Simulation summary

Crystal & Symmetry & System & Theory & Remark & Result \\
\hline
Mo$_5$As$_4$ & I4/m & (110)-oriented surface, film thickness 20.3 Å & DFT-PBEsol & - & work function Φ 4.2 eV \\
Al$_3$ScYN$_5$ & Cm & - & PET-OMat-S (machine-learned potential) & - & compression modulus 183 GPa \\
Mg2Si & Fm-3m & (111) surface, 14.6 Å film & HSE06@PBE & - & electron affinity 2.6 eV \\
ferroelectric NaNO$_2$ & - & (100)-oriented surface, film thickness 8.9 Å & SevenNet-0 (machine-learned potential) & - & γ$_{surf}$ 0.2 J m-2 \\
Sn2SSeTe2 & P3m1, No. 156 & Bi dopant on a Te site (site 1 of 2), 1/8 substitution & PBE+D3(BJ) & - & N(E) within ~0.4 eV of E$_F$ 0.362 states/eV per atom \\
Ti$_4$Si$_3$Ge & Fmmm & - & DFT-PBEsol & - & formation enthalpy -0.6 eV atom⁻¹ \\
VTaH & Cm & (010)-oriented surface, film thickness 8.1 Å & DFT-PBE & doubtful: it includes the strain energy of another functional's geometry & γ$_{surf}$ 2.8 J m-2 \\
Ag & - & point defect $\mathrm{Mn_{Ag}}$, substituted fraction x = 1/27 & DFT-r2SCAN & doubtful: it includes the strain energy of another functional's geometry & energy of substitution 0.1 eV \\
Zn$_2$SeTe & P3m1 & - & DFT (LDA) & - & V/N 25 Å3/atom \\
MnP-type RhGe & - & (100)-oriented surface, film thickness 8.5 Å & PET-MAD-S 1.6 (machine-learned potential) & - & γ$_{surf}$ 2.0 J m-2 \\
SnGeSi6 & P-42m & neutral Si-on-Ge antisite, 32-atom cell & vdW-DF-cx & - & computed energy gap between occupied and unoccupied states 0.102 eV \\
TiZnTe4 & P2/m, #10 & V_Ti⁰ center, supercell of 24 atoms & DFT-PBEsol & - & N(E) within ~0.4 eV of E$_F$ 0.499 states/eV per atom \\